{"compound": "cesium potassium selenide (CsKSe)", "space_group": "P4/nmm", "method": "AM05", "median optical excitation energy [eV]": 5.064}
{"compound": "Zr2HfS2Se4", "space_group": "P3m1", "system": "+1.5% biaxial (0001) strain at constant perpendicular cell length", "method": "rev-vdW-DF2", "median optical excitation energy [eV]": 2.671, "E_strained − E_unstrained [meV/atom]": 4.575, "average in-plane stress (tensile positive) [GPa]": 2.058}
{"compound": "Bi2O2Se", "space_group": "Immm", "system": "with the lattice vectors of Bi2O2S", "method": "DFT (PBEsol)", "median optical excitation energy [eV]": 3.783}
{"compound": "SnPb3SSe3", "space_group": "I4mm", "method": "DFT (r2SCAN)", "median optical excitation energy [eV]": 2.601}
{"compound": "KO2I", "space_group": "C2/c", "method": "DFT (r2SCAN)", "median optical excitation energy [eV]": 7.727}
{"compound": "Mg2AsN3", "space_group": "Cmc21", "system": "+2.25% shear strain between [100] and [001]", "method": "DFT (r2SCAN)", "median optical excitation energy [eV]": 8.497, "E_strained − E_unstrained [meV/atom]": 1.661, "shear component of the stress tensor [GPa]": 1.949}
{"compound": "Ag2InGaGeO6", "space_group": "C2", "method": "DFT (PBEsol)", "median optical excitation energy [eV]": 6.838}
{"compound": "Sb2STe2", "space_group": "P2/m", "method": "r²SCAN+D3(BJ)", "median optical excitation energy [eV]": 1.845}
{"compound": "scandium tantalum niobium oxide (Sc2TaNbO8)", "space_group": "P2", "method": "DFT (PBEsol)", "median optical excitation energy [eV]": 6.958}
{"compound": "zinc lanthanum lead oxide (ZnLa2PbO6)", "space_group": "R-3", "method": "DFT (r2SCAN)", "median optical excitation energy [eV]": 7.625}
{"compound": "sodium cadmium fluoride (NaCdF3)", "space_group": "R3c", "system": "uniaxial ε_[11-20] = +2%, ε⊥ = 0", "method": "DFT (PBEsol)", "median optical excitation energy [eV]": 10.96, "E_strained − E_unstrained [meV/atom]": 1.019, "σ (uniaxial, tension positive) [GPa]": 1.726}
{"compound": "Cd3SnSi2O8", "space_group": "C2/m", "method": "DFT (PBEsol)", "median optical excitation energy [eV]": 6.420, "harmonic mean of the directional hole effective masses [m₀]": 4.328}
{"compound": "LaAlSiO5", "space_group": "C2/c", "method": "DFT (r2SCAN)", "median optical excitation energy [eV]": 11.46}
{"compound": "YBiO2Te", "space_group": "P21/m", "method": "DFT (PBEsol)", "median optical excitation energy [eV]": 3.994, "harmonic mean of the directional hole effective masses [m₀]": 0.376}
{"compound": "InS", "space_group": "P41212", "method": "DFT (r2SCAN)", "median optical excitation energy [eV]": 4.840}
{"compound": "Al4Si3GeO14", "space_group": "R-3m", "system": "on the lattice of Sc4Si3GeO14", "method": "DFT (PBEsol)", "median optical excitation energy [eV]": 10.15}
{"compound": "scandium copper oxide (ScCuO3)", "space_group": "Pbcm", "system": "with the lattice vectors of YCuO3", "method": "DFT (PBEsol)", "median optical excitation energy [eV]": 2.428}
{"compound": "ScSnIO6", "space_group": "P312", "method": "DFT (r2SCAN)", "remark": "doubtful: two programs disagree under PBEsol", "median optical excitation energy [eV]": 5.893}
{"compound": "sodium gallium telluride (NaGaTe2)", "space_group": "P-4m2", "method": "DFT (r2SCAN)", "median optical excitation energy [eV]": 4.662}
{"compound": "Ba2TiGeO6", "space_group": "P4/mmm", "method": "MS1", "median optical excitation energy [eV]": 7.834}
{"compound": "Bi2InO4F", "space_group": "C2/m", "system": "+1.6% biaxial strain in the (001) plane", "method": "DFT (PBEsol)", "median optical excitation energy [eV]": 5.981, "E_strained − E_unstrained [meV/atom]": 3.283, "average in-plane stress (tensile positive) [GPa]": 2.764}
{"compound": "rubidium silver zirconium selenide (Rb2Ag2ZrSe4)", "space_group": "C222", "method": "TASK", "median optical excitation energy [eV]": 6.594}
{"compound": "ytterbium iodide (YbI2)", "space_group": "Pnnm", "system": "[001]–[100] shear strain: +1.8%", "method": "HSE06+BSE", "median optical excitation energy [eV]": 6.028}
{"compound": "WPb3S4Se4", "space_group": "R3m", "method": "mBEEF", "median optical excitation energy [eV]": 2.112}
{"compound": "Ca3WO6", "space_group": "P21/c", "method": "DFT (r2SCAN)", "median optical excitation energy [eV]": 8.392}
{"compound": "Rb3IrH6", "space_group": "Fm-3m", "system": "at 3 GPa", "method": "AK13", "median optical excitation energy [eV]": 10.13}
{"compound": "Ba2Pb4TiO8", "space_group": "I4/mmm", "method": "HLE16", "median optical excitation energy [eV]": 5.115}
{"compound": "YbFCl", "space_group": "P4/nmm", "method": "TASK", "remark": "4f levels left out", "median optical excitation energy [eV]": 13.13}
{"compound": "Hg4Se3S", "space_group": "Cc", "method": "MVS", "median optical excitation energy [eV]": 5.040}
{"compound": "pyrochlore Bi2Sn2O7", "space_group": "Fd-3m", "system": "-1% uniaxial strain along [110]", "method": "DFT (r2SCAN)", "median optical excitation energy [eV]": 6.595, "E_strained − E_unstrained [meV/atom]": 0.948, "σ (uniaxial, tension positive) [GPa]": -2.107}
{"compound": "CsBrI6", "space_group": "R-3m", "method": "DFT (r2SCAN)", "median optical excitation energy [eV]": 3.093}
{"compound": "Ba3ZnSe4", "space_group": "R-3c", "system": "+1.6% uniaxial strain along [0001], other dimensions held", "method": "DFT (r2SCAN)", "median optical excitation energy [eV]": 5.884, "E_strained − E_unstrained [meV/atom]": 1.462, "σ (uniaxial, tension positive) [GPa]": 0.959}